First-principles data

At the HSE06 ΔSCF on r²SCAN+rVV10 geometries level, a surface Hf atom (bonded to 6 O, and to Cl of the adsorbate; 1.2 Å below the adsorbate-free surface's top heavy atom) beside the adsorbed product of the step O-H* + Si2Cl6 → O-Si(SiCl3)Cl2* + HCl (SiCl3 = trichlorosilyl) on hydroxylated monoclinic HfO2(001), with 7.6 bridging OH per nm² (coverage 0.95 per nm²) (remark: its lab check passed, but had no case like this; its calibration, in a metal, may not carry over; the product may have lower forms; less sure for a transition metal in a compound) shows a BE(Hf 4f7/2) relative to E_vac of the surface prior to adsorption (single-line experimental calibration) of 21.81 eV.